DFT results

TmHfS (Pnma) by DFT-r2SCAN (remark: 4f moments left out; the magnetic order is undecided) → net magnetization 0.1 μB/atom
Cd2As2Te5 (C2, monoclinic) by DFT-r2SCAN → net magnetization 0.0 μB/atom